First-principles data

| Formula | Symmetry | Case | Functional | Remark | Result |
|---|---|---|---|---|---|
| Y,Ta co-doped antipolar orthorhombic Pbca Hf₀.₅Zr₀.₅O₂ with 6.25% Y and 6.25% Ta on the cation sites | - | Hf₁₄Zr₁₄Y₂Ta₂O₆₄ SQS supercell, one configuration, matched to the polar phase's (001) plane at 0% biaxial strain, own lowest-energy orientation | HSE06 on r2SCAN+rVV10 geometries | not checked against measurements | highest filled level relative to the polar Pca21 film's (aligned at the anions) -0.12 eV; lowest empty level relative to the polar Pca21 film's (aligned at the anions) -0.11 eV |
| Ta₄N₅ | I4/m, tetragonal | F bound to the N vacancy, most stable N vacancy site, F with 4 Ta and 12 N neighbors | DFT (r2SCAN) | not checked against measurements; includes the vacancy's move to another kind of site | binding energy of interstitial F to the vacancy (positive if they attract, without zero-point energy) 3.09 eV; binding energy of interstitial F to the vacancy (positive if they attract, with zero-point energy) 3.12 eV |